When CrRh5Pt2 (I4/mmm) is calculated with r2SCAN, the average atomic basin volume of chromium from Bader analysis is 9.5 Å^3, the average atomic basin volume of rhodium from Bader analysis is 14.2 Å^3 and the average atomic basin volume of platinum from Bader analysis is 15.7 Å^3.